Relaxed structures from a DFT study of interstitial O at the As core of the perfect 60° dislocation in GaAs (F-43m)

They can include metastable forms and reference structures, such as a clean host or a free molecule. Learned potentials proposed many of the starting structures, and made any amorphous part.

The defect in the dipole's cell (As288Ga288O, charge -2), relaxed in r2SCAN:
577
Lattice="18.9511 -19.7375 -0.8986 22.6495 19.7375 0.508 0 0 16.0337" pbc="T T T"
As 24.83 -0.437 -0.223
As 23.024 -3.715 0.015
Ga 18.348 -2.884 -0.003
Ga 25.328 -2.873 0.017
Ga 23.191 -6.178 0.14
As 16.11 -3.758 0.087
As 20.624 -16.866 0.206
Ga 23.005 -16.039 0.202
As 23.193 -13.57 0.231
Ga 25.567 -12.779 0.245
As 25.614 -10.284 0.226
Ga 20.938 -9.459 0.219
As 20.884 -6.999 0.162
As 27.968 -6.927 0.205
Ga 16.276 -6.193 0.221
As 30.339 -3.432 0.19
Ga 16.119 -16.037 0.266
As 16.279 -13.583 0.324
Ga 18.585 -12.745 0.262
As 18.631 -10.289 0.263
Ga 27.965 -9.455 0.265
Ga 30.31 -5.994 0.27
Ga 14.076 -9.48 0.383
As 14.02 -7.061 0.387
Ga 11.645 -3.02 0.413
As 11.124 -0.654 0.398
As 11.791 -10.288 0.509
Ga 32.874 -2.739 0.493
Ga 9.477 -6.369 0.62
As 7.164 -7.052 0.723
As 9.471 -3.992 0.744
As 40.415 -0.438 0.662
As 33.5 -0.316 0.738
Ga 35.909 0.445 0.693
As 36.458 2.868 0.836
Ga 5.155 -2.868 0.873
Ga 1.186 0.437 1.044
Ga 32.141 3.973 1.008
Ga 34.449 7.045 0.959
As 5.662 -0.462 1.064
Ga 8.045 0.381 1.054
As 8.804 2.697 1.104
As 29.907 3.112 1.144
As 32.136 6.361 1.059
As 11.272 6.064 1.237
Ga 27.565 7.076 1.24
Ga 29.817 10.281 1.162
Ga 12.065 3.685 1.285
O 13.877 4.424 1.315
Ga 13.73 6.524 1.301
As 13.671 9.348 1.26
As 27.526 9.495 1.256
Ga 15.952 10.269 1.342
Ga 22.973 10.277 1.349
Ga 25.329 13.584 1.338
Ga 25.449 3.742 1.415
As 18.406 6.142 1.403
As 25.32 6.187 1.353
Ga 20.704 6.974 1.401
As 20.673 9.442 1.374
As 23.027 12.734 1.378
As 16.069 12.763 1.351
Ga 18.421 13.56 1.394
As 25.491 16.032 1.417
As 14.467 -0.539 1.549
As 16.364 2.762 1.456
As 23.22 2.858 1.51
Ga 18.605 3.663 1.515
As 18.619 16.024 1.457
Ga 20.991 16.864 1.464
Ga 16.724 0.352 1.703
Ga 23.623 0.419 1.737
As 21.373 -0.447 1.758
As 28.277 -0.357 1.776
As 19.527 -3.723 2.029
Ga 21.801 -2.885 1.99
As 26.611 -3.66 2.065
Ga 14.938 -2.919 2.07
Ga 28.953 -2.77 2.123
Ga 30.269 0.905 2.068
Ga 19.526 -16.027 2.22
Ga 22.046 -12.743 2.234
As 22.101 -10.276 2.225
Ga 24.435 -9.463 2.221
As 17.429 -7.017 2.225
As 24.398 -6.984 2.16
Ga 19.708 -6.173 2.158
Ga 26.726 -6.143 2.183
As 17.19 -16.886 2.258
As 19.711 -13.569 2.259
Ga 15.186 -12.729 2.343
As 29.132 -10.316 2.291
Ga 17.492 -9.461 2.272
As 31.479 -6.89 2.303
As 15.206 -10.296 2.372
Ga 12.878 -6.263 2.409
Ga 33.853 -6.123 2.446
As 12.757 -3.855 2.396
Ga 10.645 -9.519 2.537
As 34.013 -3.635 2.505
As 10.62 -7.123 2.595
Ga 36.446 -2.863 2.568
As 36.963 -0.432 2.686
Ga 39.344 0.419 2.676
Ga 6.078 -6.205 2.752
As 6.161 -3.777 2.849
Ga 8.464 -3.08 2.789
Ga 32.571 0.733 2.786
Ga 35.463 3.791 2.861
As 35.544 6.212 2.941
As 2.252 -0.421 3.046
As 33.172 3.088 2.98
Ga 14.809 3.8 3.049
As 9.051 -0.717 3.06
Ga 4.628 0.432 3.072
As 5.165 2.854 3.111
Ga 7.628 3.566 3.054
Ga 31 7.118 3.086
As 30.97 9.518 3.144
Ga 28.764 3.905 3.165
As 7.753 6.079 3.154
As 28.723 6.312 3.226
Ga 10.125 6.89 3.236
Ga 12.526 10.301 3.197
As 17.194 9.468 3.348
As 24.117 9.456 3.346
Ga 26.396 10.306 3.277
As 26.429 12.741 3.325
As 12.677 2.618 3.435
As 26.604 2.914 3.425
As 14.953 6.225 3.439
As 21.89 6.157 3.411
Ga 17.27 6.995 3.422
Ga 24.163 7.006 3.36
Ga 19.514 10.273 3.377
As 19.578 12.738 3.395
Ga 21.903 13.567 3.393
Ga 24.427 16.887 3.439
Ga 13.187 0.182 3.47
Ga 22.056 3.698 3.508
As 22.093 16.023 3.459
As 19.796 2.855 3.557
Ga 20.168 0.409 3.723
Ga 27.045 0.498 3.727
As 17.919 -0.465 3.764
As 24.829 -0.436 3.785
As 23.023 -3.714 4.024
Ga 18.349 -2.886 4.02
Ga 25.327 -2.873 4.025
Ga 23.19 -6.177 4.148
As 16.109 -3.756 4.093
As 20.624 -16.866 4.22
Ga 23.003 -16.035 4.212
As 23.187 -13.567 4.241
Ga 25.56 -12.785 4.245
As 25.617 -10.287 4.233
Ga 20.937 -9.458 4.226
As 20.883 -6.998 4.17
As 27.964 -6.922 4.214
Ga 16.275 -6.192 4.228
As 30.338 -3.433 4.198
Ga 16.118 -16.036 4.275
As 16.278 -13.583 4.333
Ga 18.584 -12.743 4.27
As 18.63 -10.288 4.272
Ga 27.966 -9.445 4.27
Ga 30.307 -5.995 4.273
Ga 14.076 -9.479 4.391
As 14.019 -7.06 4.395
Ga 11.642 -3.031 4.423
As 11.136 -0.665 4.386
As 11.791 -10.288 4.517
Ga 32.873 -2.739 4.501
Ga 9.476 -6.372 4.627
As 7.163 -7.053 4.731
As 9.466 -3.994 4.749
As 40.414 -0.44 4.672
As 33.498 -0.316 4.746
Ga 35.908 0.445 4.702
As 36.457 2.868 4.845
Ga 5.173 -2.856 4.879
Ga 32.14 3.973 5.015
Ga 34.449 7.046 4.967
As 5.711 -0.444 5.069
Ga 8.153 0.326 5.058
Ga 1.184 0.436 5.056
As 8.795 2.746 5.121
As 32.136 6.361 5.067
As 29.906 3.112 5.151
As 11.33 5.995 5.249
Ga 27.565 7.075 5.248
Ga 29.817 10.28 5.171
Ga 11.332 3.433 5.31
As 13.654 9.465 5.277
As 27.526 9.494 5.264
Ga 25.334 13.588 5.346
As 16.248 2.827 5.386
Ga 25.455 3.742 5.427
As 18.437 6.131 5.43
As 25.32 6.187 5.361
Ga 13.664 6.949 5.371
Ga 20.724 6.973 5.419
As 20.675 9.44 5.381
Ga 16.007 10.264 5.35
Ga 22.974 10.279 5.358
As 23.031 12.737 5.387
As 16.064 12.759 5.358
Ga 18.422 13.554 5.403
As 25.504 16.038 5.425
As 23.229 2.856 5.525
Ga 18.526 3.644 5.532
As 18.617 16.02 5.466
Ga 20.99 16.861 5.474
As 14.486 -0.55 5.582
Ga 16.705 0.441 5.714
Ga 23.627 0.417 5.749
As 21.376 -0.446 5.771
As 28.277 -0.357 5.783
As 19.531 -3.726 6.043
Ga 21.804 -2.884 6
As 26.61 -3.659 6.073
Ga 14.947 -2.93 6.085
Ga 28.952 -2.769 6.129
Ga 30.269 0.905 6.075
Ga 19.524 -16.026 6.229
Ga 22.044 -12.739 6.244
As 22.1 -10.273 6.233
Ga 24.434 -9.463 6.226
As 17.429 -7.015 6.233
As 24.397 -6.984 6.168
Ga 19.709 -6.176 6.168
Ga 26.723 -6.14 6.193
As 17.188 -16.886 6.267
As 19.71 -13.568 6.268
As 29.125 -10.323 6.296
Ga 17.491 -9.459 6.28
As 31.476 -6.88 6.315
Ga 15.185 -12.728 6.351
As 15.205 -10.295 6.38
Ga 12.878 -6.264 6.418
As 12.76 -3.855 6.404
Ga 10.645 -9.518 6.545
Ga 33.855 -6.124 6.457
As 34.012 -3.636 6.512
As 10.62 -7.122 6.603
Ga 36.446 -2.864 6.576
As 36.962 -0.433 6.695
Ga 39.343 0.418 6.685
Ga 6.079 -6.204 6.76
Ga 8.467 -3.093 6.797
Ga 32.569 0.734 6.794
As 6.162 -3.775 6.859
Ga 35.461 3.792 6.868
As 35.543 6.213 6.95
As 2.267 -0.42 7.049
As 33.171 3.089 6.988
As 9.054 -0.727 7.098
Ga 4.651 0.43 7.073
As 5.194 2.858 7.108
Ga 7.651 3.607 7.131
Ga 31.002 7.119 7.095
Ga 28.768 3.906 7.175
As 7.764 6.103 7.161
As 28.726 6.313 7.233
Ga 10.151 6.878 7.23
As 30.971 9.519 7.152
As 12.691 2.71 7.325
Ga 12.494 10.324 7.261
Ga 26.398 10.307 7.285
As 26.43 12.742 7.334
Ga 13.154 0.241 7.437
As 26.609 2.914 7.436
Ga 15.058 3.593 7.387
As 14.893 6.098 7.365
As 21.9 6.155 7.426
Ga 17.213 6.956 7.4
Ga 24.171 7.006 7.372
As 17.184 9.439 7.366
As 24.119 9.456 7.354
Ga 19.51 10.257 7.385
As 19.572 12.726 7.404
Ga 21.9 13.561 7.4
Ga 24.432 16.886 7.445
As 19.789 2.851 7.547
Ga 22.052 3.697 7.513
As 22.096 16.019 7.466
As 17.918 -0.458 7.75
Ga 20.171 0.407 7.738
Ga 27.048 0.498 7.737
As 24.833 -0.437 7.796
As 23.026 -3.714 8.033
Ga 18.349 -2.882 8.027
Ga 25.329 -2.873 8.035
As 16.112 -3.759 8.106
As 20.634 -16.865 8.221
Ga 23.018 -16.034 8.214
As 23.192 -13.565 8.246
As 25.613 -10.282 8.242
Ga 20.937 -9.457 8.236
As 20.884 -6.997 8.18
As 27.964 -6.924 8.22
Ga 16.277 -6.195 8.239
Ga 23.191 -6.178 8.157
As 30.337 -3.428 8.205
Ga 16.113 -16.035 8.281
As 16.276 -13.582 8.34
Ga 25.563 -12.776 8.261
Ga 18.582 -12.742 8.277
As 18.63 -10.288 8.279
Ga 27.962 -9.449 8.282
Ga 30.302 -5.985 8.284
Ga 14.076 -9.479 8.4
As 14.02 -7.059 8.405
Ga 11.654 -3.022 8.429
As 11.146 -0.65 8.397
As 11.791 -10.287 8.526
Ga 32.872 -2.739 8.509
Ga 9.481 -6.367 8.636
As 7.168 -7.048 8.74
As 40.42 -0.44 8.677
Ga 35.905 0.446 8.709
As 9.476 -3.987 8.76
As 33.496 -0.316 8.754
Ga 5.173 -2.856 8.89
As 36.453 2.868 8.853
Ga 32.142 3.974 9.025
Ga 34.449 7.046 8.976
As 5.708 -0.442 9.083
Ga 8.141 0.331 9.082
Ga 1.193 0.437 9.059
As 8.823 2.742 9.147
As 32.136 6.362 9.076
As 29.909 3.112 9.161
Ga 29.82 10.284 9.179
Ga 11.387 3.443 9.283
As 11.323 5.998 9.261
Ga 13.669 6.904 9.332
Ga 27.572 7.077 9.257
As 13.659 9.439 9.284
As 27.529 9.496 9.272
Ga 25.455 3.742 9.434
As 18.413 6.142 9.422
As 25.329 6.187 9.369
Ga 20.714 6.974 9.419
As 20.673 9.439 9.391
Ga 16.002 10.263 9.361
Ga 22.975 10.277 9.366
As 23.029 12.735 9.395
As 16.064 12.757 9.367
Ga 18.423 13.552 9.411
Ga 25.333 13.588 9.355
As 25.504 16.038 9.434
As 16.258 2.829 9.499
As 23.227 2.855 9.53
Ga 18.562 3.669 9.521
As 18.618 16.018 9.473
Ga 20.992 16.86 9.48
As 14.459 -0.542 9.567
Ga 16.693 0.387 9.701
As 21.378 -0.448 9.78
As 28.279 -0.357 9.793
Ga 23.629 0.417 9.758
Ga 21.806 -2.886 10.009
As 19.531 -3.723 10.05
As 26.612 -3.66 10.082
Ga 14.941 -2.925 10.09
Ga 28.954 -2.769 10.141
Ga 30.27 0.906 10.086
Ga 19.522 -16.026 10.229
Ga 22.043 -12.74 10.25
As 22.101 -10.274 10.241
Ga 24.435 -9.462 10.24
As 17.431 -7.019 10.241
As 24.398 -6.984 10.177
Ga 19.71 -6.175 10.177
Ga 26.725 -6.141 10.202
As 17.187 -16.886 10.269
As 19.709 -13.568 10.272
As 29.124 -10.32 10.305
Ga 17.493 -9.462 10.289
As 31.475 -6.876 10.315
Ga 15.186 -12.729 10.359
As 15.206 -10.296 10.389
Ga 12.879 -6.262 10.427
As 12.758 -3.852 10.416
Ga 33.855 -6.123 10.467
As 34.012 -3.635 10.519
Ga 10.646 -9.517 10.554
As 10.621 -7.121 10.613
Ga 36.446 -2.864 10.583
As 36.962 -0.432 10.7
Ga 39.342 0.418 10.688
Ga 6.079 -6.204 10.768
Ga 8.468 -3.092 10.808
Ga 32.571 0.734 10.804
As 6.163 -3.775 10.87
Ga 35.462 3.792 10.878
As 33.172 3.089 10.998
As 35.543 6.213 10.958
As 9.049 -0.727 11.113
As 2.264 -0.42 11.057
Ga 4.647 0.431 11.087
As 5.188 2.859 11.114
Ga 7.644 3.608 11.146
Ga 31.003 7.12 11.104
Ga 28.768 3.907 11.183
As 7.762 6.104 11.172
As 28.726 6.313 11.244
Ga 10.148 6.88 11.249
As 30.971 9.52 11.161
As 12.677 2.71 11.324
Ga 12.491 10.33 11.263
Ga 26.398 10.307 11.293
As 26.431 12.742 11.342
Ga 13.154 0.239 11.447
As 26.61 2.914 11.442
As 14.886 6.11 11.351
As 21.9 6.156 11.423
Ga 17.211 6.958 11.412
Ga 24.172 7.006 11.374
As 17.183 9.44 11.374
As 24.119 9.456 11.362
Ga 19.51 10.257 11.396
As 19.572 12.726 11.413
Ga 21.9 13.561 11.409
Ga 15.026 3.612 11.495
Ga 22.045 3.698 11.514
As 22.094 16.019 11.474
Ga 24.43 16.886 11.453
As 19.777 2.854 11.553
Ga 20.163 0.408 11.739
Ga 27.049 0.498 11.746
As 17.904 -0.446 11.761
As 24.834 -0.438 11.804
As 23.027 -3.715 12.041
Ga 18.345 -2.876 12.03
Ga 25.331 -2.875 12.043
As 16.112 -3.762 12.108
As 20.618 -16.866 12.222
Ga 22.994 -16.033 12.216
Ga 20.938 -9.46 12.245
As 20.885 -7.001 12.187
As 27.965 -6.922 12.229
Ga 16.279 -6.197 12.245
Ga 23.192 -6.178 12.167
As 30.339 -3.432 12.214
Ga 16.119 -16.037 12.289
As 16.279 -13.583 12.348
As 23.185 -13.566 12.251
Ga 25.557 -12.783 12.276
Ga 18.585 -12.745 12.286
As 18.631 -10.29 12.288
As 25.616 -10.285 12.252
Ga 27.966 -9.445 12.296
Ga 30.307 -5.992 12.299
Ga 14.077 -9.479 12.408
As 14.021 -7.06 12.413
Ga 11.651 -3.019 12.444
As 11.145 -0.646 12.41
As 11.792 -10.287 12.535
Ga 32.873 -2.739 12.518
Ga 9.48 -6.365 12.645
As 7.167 -7.049 12.748
As 40.413 -0.439 12.683
Ga 35.909 0.445 12.717
As 9.474 -3.986 12.772
As 33.5 -0.316 12.762
Ga 5.17 -2.856 12.9
As 36.457 2.868 12.861
Ga 32.141 3.974 13.034
Ga 34.45 7.046 12.985
As 5.703 -0.444 13.094
Ga 8.141 0.324 13.103
Ga 1.182 0.436 13.064
As 32.137 6.361 13.085
As 8.773 2.744 13.169
As 29.908 3.112 13.17
Ga 29.819 10.283 13.187
Ga 11.305 3.428 13.258
As 11.324 5.998 13.268
Ga 13.657 6.972 13.294
Ga 27.567 7.076 13.266
As 13.648 9.482 13.287
As 27.528 9.496 13.281
Ga 25.454 3.743 13.438
As 18.437 6.144 13.417
As 25.321 6.188 13.378
Ga 20.728 6.977 13.419
As 20.676 9.443 13.4
Ga 16.005 10.269 13.37
Ga 22.975 10.28 13.374
As 23.031 12.737 13.403
As 16.064 12.763 13.377
Ga 18.422 13.556 13.419
Ga 25.333 13.588 13.363
As 25.502 16.038 13.442
As 23.227 2.856 13.53
Ga 18.53 3.664 13.524
As 18.616 16.021 13.48
Ga 20.989 16.861 13.487
As 14.464 -0.557 13.568
As 16.226 2.868 13.592
Ga 16.675 0.434 13.707
As 21.373 -0.446 13.784
As 28.279 -0.357 13.802
Ga 23.625 0.416 13.762
Ga 21.804 -2.885 14.014
As 19.531 -3.727 14.051
As 26.612 -3.661 14.091
Ga 14.947 -2.933 14.093
Ga 28.954 -2.771 14.149
Ga 30.271 0.906 14.094
Ga 19.526 -16.027 14.242
Ga 24.435 -9.463 14.246
As 24.399 -6.984 14.186
Ga 19.71 -6.178 14.182
Ga 26.727 -6.143 14.212
As 17.19 -16.886 14.281
As 19.711 -13.569 14.283
Ga 22.046 -12.744 14.262
As 22.101 -10.277 14.251
As 29.132 -10.316 14.311
Ga 17.493 -9.462 14.298
As 17.43 -7.018 14.251
As 31.478 -6.885 14.328
Ga 15.187 -12.73 14.368
As 15.207 -10.297 14.397
Ga 12.878 -6.263 14.434
As 12.761 -3.855 14.424
Ga 33.852 -6.122 14.48
As 34.013 -3.635 14.529
Ga 10.645 -9.518 14.562
As 10.62 -7.122 14.621
Ga 36.446 -2.863 14.592
As 36.963 -0.431 14.71
Ga 39.344 0.419 14.699
Ga 6.076 -6.207 14.777
Ga 8.46 -3.09 14.819
Ga 32.572 0.733 14.811
As 6.157 -3.78 14.878
Ga 35.464 3.791 14.886
As 33.173 3.088 15.006
As 35.544 6.212 14.967
As 9.02 -0.731 15.145
As 2.248 -0.421 15.063
Ga 4.623 0.431 15.089
As 5.148 2.854 15.109
Ga 31.001 7.119 15.112
As 12.651 2.636 15.2
Ga 7.597 3.566 15.214
Ga 28.764 3.906 15.191
As 7.745 6.08 15.176
As 14.95 6.216 15.238
Ga 10.118 6.888 15.235
As 30.97 9.519 15.169
As 28.724 6.313 15.252
Ga 12.523 10.31 15.329
Ga 26.396 10.305 15.301
Ga 13.127 0.202 15.43
As 21.89 6.156 15.437
Ga 17.255 7.004 15.39
Ga 24.163 7.005 15.386
As 17.195 9.475 15.391
As 24.117 9.455 15.371
Ga 19.516 10.276 15.404
As 19.578 12.74 15.421
As 26.428 12.74 15.351
Ga 21.903 13.568 15.417
As 19.79 2.854 15.546
As 26.604 2.914 15.45
Ga 22.052 3.697 15.516
As 22.093 16.024 15.482
Ga 24.426 16.887 15.46
Ga 14.856 3.756 15.646
As 17.91 -0.463 15.748
Ga 20.162 0.407 15.747
Ga 27.046 0.498 15.753
